Computed values

| compound | space group | system | measured | theory | remark | result |
|---|---|---|---|---|---|---|
| L12 TaCo3 | Pm-3m | Pb substituting for Ta, 1 in 8 | - | LDA | doubtful: it includes the strain energy of another functional's geometry | ΔE_sub 3.15 eV |
| monocalcium dialuminate (CaAl₄O₇) | C2/c, monoclinic | Fe at the Al position (site 2 of 2), 1 in 16 | - | HISS | - | theoretical largest Eg near the Fermi energy 5.727 eV; theoretical gap between the highest occupied and lowest unoccupied levels 5.727 eV; net magnetic moment of the simulation cell (spin only) 5 μB; max. atomic spin moment ms 4.017 μB |
| Ti₃Ta₄NbC₄ | P3m1, trigonal | Hf at the Nb position, 1 in 4 | - | r2SCAN | - | unit-cell edge length a 3.096 Å; unit cell dimension c 19.76 Å; avg. dopant–NN distance (3 neighbors) 2.253 Å; change in average atomic volume 0.479 % |
| Ti₄C₃O | R3̄m, rhombohedral | (112̄0) slab, 7.6 Å film | - | HSE06 | - | work function Φ 3.34 eV |
| Sn₃GeSi₈ | P3m1, trigonal | neutral Sn-site vacancy (next to 3 Ge and 1 Sn), 48-atom cell, from the pure elements | - | LDA | doubtful: it includes the strain energy of another functional's geometry | E_f 2.37 eV |
| ZrTiNb₂N₄ | P3m1, trigonal | (112̄0) slab, 6.0 Å film | - | r2SCAN | - | work function Φ 3.73 eV |
| HfTi₃C₂N₂ | P4/mmm, tetragonal | Mo at the Ti position (next to 4 C and 2 N), 1 in 12 | - | PBEsol | - | near-Fermi-level density of states (DOS, window half-width ≈ 0.4 eV) 0.324 states/eV per atom |
| KCd₄As₃ | R3̄m, rhombohedral | neutral K-site vacancy, 32-atom cell, from the pure elements | - | MACE-MPA-0 (machine-learned potential) | - | E_f 1.80 eV |
| Ca₄TiN₄ | P1̄, triclinic | Ta at the Ti position, 1 in 4 | - | r2SCAN+rVV10 | - | ΔE_sub 0.83 eV |
| MgCd₂Se₃ | P3̄m1, trigonal | (101̄0) slab, 10.3 Å film | - | N12-SX | - | theoretical minimum vertical band gap 1.218 eV |
| scheelite-type zirconium orthogermanate | - | Li at the Zr position, 1 in 8 | - | PBEsol | - | ΔE_sub 11.87 eV |
| InGaSe₃ | Cc, monoclinic | (010) slab, 11.9 Å film | - | HISS | - | theoretical minimum vertical band gap 2.466 eV |
| Cs₂LaBiSe₄ | P2/m, monoclinic | - | - | TM | - | electron effective mass m* 0.34 m_e |
| Rh₂Cu₅ | P1̄, triclinic | Pt at the Cu position (next to 8 Cu and 4 Rh), 1 in 20 | - | HSE06 | - | near-Fermi-level density of states (DOS, window half-width ≈ 0.4 eV) 0.527 states/eV per atom |
| SbSe₂ | C2/m, monoclinic | - | - | PET-OMat-S+D3(BJ) (machine-learned potential) | - | average volume per atom 26.1 Å3/atom |
| iron disilicide (FeSi₂) | P4/mmm, tetragonal | Na at the Fe position, 25% Na | - | MS-B86bl | - | near-Fermi-level density of states (DOS, window half-width ≈ 0.4 eV) 0.255 states/eV per atom; spin polarisation near the Fermi level 37.86 %; net magnetic moment of the simulation cell (spin only) 2.986 μB; max. atomic spin moment ms 1.193 μB |
| CdF2 | P42/mnm | (110) surface, 18.1 Å film | CdF2 (Fm-3m): ionisation energy 11.7 eV (photoemission threshold, Ar-sputtered and annealed surface, UPS) | HSEsol+SOC | - | ionization potential 9.34 eV |
| Ir | - | (0001) film, about 13 Å thick | - | PBEsol | - | work function Φ 5.58 eV |
| Ti₂In | I4/mmm, tetragonal | Ag at the In position, 1 in 9 | - | PBEsol | - | ΔE_sub 0.59 eV |
| Z-phase NbCrN | - | vanadium at the Nb position, 12.5% V | - | PBEsol | - | near-Fermi-level density of states (DOS, window half-width ≈ 0.4 eV) 0.414 states/eV per atom |
| AgPd₅Cd₂ | I4/mmm, tetragonal | - | - | SevenNet-l3i5 (machine-learned potential) | - | average volume per atom 16.7 Å3/atom |
| SnAsTe₃ | R3m, rhombohedral | sheet, 1 layer | - | r2SCAN+rVV10+SOC | - | work function Φ 4.98 eV |
| Pt₄S₃Se₃Te₂ | P1, triclinic | Sb at the Te position (site 1 of 2), 1 in 4 | - | rVV10 | - | ΔE_sub 0.13 eV |
| SnGe₂Si₃N₈ | Imm2, orthorhombic | neutral N-site vacancy (next to 2 Ge and 2 Si), 28-atom cell, from the pure elements | - | PBEsol | - | E_f 3.86 eV |